Mo(110) (clean) vs. a-SiO2 (4.1 OH nm⁻²), initial uptake of bis(tert-butylimido)bis(dimethylamido)molybdenum after the inhibitor butanal (100 Pa; a full layer wherever it stays), precursor at 10 Pa | transition-state theory on optB88-vdW//r2SCAN+rVV10 (no better than guessing on published processes) (remark: r2SCAN+rVV10 missed its lab check on sticking probabilities; first steps on ideal surfaces, not a film's selectivity; one patch of a glass that a learned potential made; the slab has a lower form; this approach missed its lab check on selectivity; uptake on Mo(110) may be too low; uptake on SiO2 may be too high) | log10 of the uptake rate on Mo(110) over that on SiO2 (150 °C): -58.9 | log10 of the uptake rate on Mo(110) over that on SiO2 (250 °C): -49.8 | log10 of the uptake rate on Mo(110) over that on SiO2 (350 °C): -43.6